Computed values

When the (110) face of ordered Hf₀.₇₅Zr₀.₂₅Fe (P4/mmm) (11.0 Å slab) is calculated with WC, the average DOS within approximately ±0.2 eV of the Fermi level is 0.999 states/eV per atom.

We ran HSE on La₃MnGa₃Ge₂ (P6̄2m) (remark: not the ground state) and found that its average DOS within approximately ±0.2 eV of the Fermi level is 0.338 states/eV per atom, its spin polarization near the Fermi level is 10.86 % and its maximum atom-resolved spin moment is 4.080 μ_B.

We ran GGA-PBEsol on the (112̄0) face of AgCuAl₄ (P3m1) (8.5 Å slab) (remark: doubtful) and found that its average DOS within approximately ±0.2 eV of the Fermi level is 0.319 states/eV per atom.

When Rh2Pd (P-3m1) is calculated with HISS+SOC, the average DOS within approximately ±0.2 eV of the Fermi level is 0.931 states/eV per atom and the mean magnitude of the group velocity on the Fermi surface is 5.008 10⁵ m/s.

We ran optPBE-vdW on the (100) face of Ta₅WC₆ (C2/m) (14.1 Å slab) and found that its average DOS within approximately ±0.2 eV of the Fermi level is 0.325 states/eV per atom.

We ran GGA-PBEsol on the (101̄0) face of MgLaCu₂Ga₂ (P3̄m1) (11.0 Å slab) and found that its average DOS within approximately ±0.2 eV of the Fermi level is 0.660 states/eV per atom.

We ran r2SCAN+SOC on L21 ThAu₂In (remark: doubtful) and found that its average DOS within approximately ±0.2 eV of the Fermi level is 0.420 states/eV per atom and its mean magnitude of the group velocity on the Fermi surface is 8.648 10⁵ m/s.

When the (101̄1) face of Zr₂C (R3̄m) (11.3 Å slab) is calculated with HSE, the average DOS within approximately ±0.2 eV of the Fermi level is 0.407 states/eV per atom.

We ran r2SCAN+rVV10 on the (112̄0) face of CaNiO₃ (R3̄c) (8.0 Å slab) and found that its average DOS within approximately ±0.2 eV of the Fermi level is 0.493 states/eV per atom.

We ran GGA-PBEsol on the (112̄0) face of ordered Sr₀.₅Ca₀.₅F (R3̄m) (12.3 Å slab) and found that its average DOS within approximately ±0.2 eV of the Fermi level is 0.306 states/eV per atom.

We ran HSE on the (110) face of FeAl (Imma) (9.6 Å slab) and found that its average DOS within approximately ±0.2 eV of the Fermi level is 0.232 states/eV per atom, its spin polarization near the Fermi level is 6.16 % and its maximum atom-resolved spin moment is 3.203 μ_B.

We ran WC on CaInF₆ (Fm3̄m) and found that its average DOS within approximately ±0.2 eV of the Fermi level is 1.701 states/eV per atom.

We ran OFR2 on the (010) face of Ti₆TaIn₅ (Cmmm) (19.7 Å slab) and found that its average DOS within approximately ±0.2 eV of the Fermi level is 1.068 states/eV per atom.

When the (110) face of NbW₅Mo₄ (P4/mmm) (6.7 Å slab) is calculated with r²SCAN, the average DOS within approximately ±0.2 eV of the Fermi level is 0.907 states/eV per atom.

When the (100) face of Nb₂Co₂In (P4/mbm) (10.5 Å slab) is calculated with MS0, the average DOS within approximately ±0.2 eV of the Fermi level is 0.835 states/eV per atom.

When the (100) face of BaFeP (P4/nmm) (5.7 Å slab) is calculated with GGA-PBEsol, the average DOS within approximately ±0.2 eV of the Fermi level is 0.843 states/eV per atom, the spin polarization near the Fermi level is -2.69 % and the maximum atom-resolved spin moment is 0.594 μ_B.

When a two-dimensional crystal of Cu₂Sb₂S₅ (C2/m) (1L) is calculated with rVV10, the average DOS within approximately ±0.2 eV of the Fermi level is 0.600 states/eV per atom.

We ran GGA-PBEsol on a (100)-cut slab of YFe₄Ge₂ (thickness ~7 Å, Sn replacing the outermost Ge atoms) and found that its average DOS within approximately ±0.2 eV of the Fermi level is 0.957 states/eV per atom, its spin polarization near the Fermi level is -19.50 % and its maximum atom-resolved spin moment is 1.948 μ_B.

When the (11-20) surface of Hf2S (P-3m1) (5.1 Å film) is calculated with HSE, the average DOS within approximately ±0.2 eV of the Fermi level is 0.697 states/eV per atom.

We ran GGA-PBEsol on the (100) face of CaAu₂GaGe (P4/nmm) (4.3 Å slab) (remark: doubtful) and found that its average DOS within approximately ±0.2 eV of the Fermi level is 0.331 states/eV per atom.

We ran r²SCAN on the (110) face of SrLa₄Ag₅ (P4/mmm) (5.3 Å slab) and found that its average DOS within approximately ±0.2 eV of the Fermi level is 1.180 states/eV per atom.

When the (112̄0) face of Sc₂ZrO (P6₃/mmc) (7.9 Å slab) is calculated with DFT-LDA, the average DOS within approximately ±0.2 eV of the Fermi level is 1.038 states/eV per atom.

When a two-dimensional crystal of VSn₂Se₆ (R3̄) (2 monolayers) is calculated with rVV10 (remark: not the ground state; doubtful), the average DOS within approximately ±0.2 eV of the Fermi level is 0.307 states/eV per atom.

We ran MVS on the (112̄0) face of Ti₂PtAgAl₂ (P6̄m2) (8.8 Å slab) and found that its average DOS within approximately ±0.2 eV of the Fermi level is 0.926 states/eV per atom.